Q: What does r²SCAN+rVV10 give for a free-standing (111) film of 6 cation layers cut from polar orthorhombic (Pca21) HfO2 (polar axis c, with 1 × (OH⁻ added on the positive face and H⁺ added on the negative face) per 45 Å² cell) (remark: not checked against measurements)?
A: The mean metal–OH distance for OH bonded to 2 metal atoms at the negative polar face is 2.19 angstrom and the average net Bader charge of 2-fold cation-coordinated OH at the negative polar surface is -0.70 e.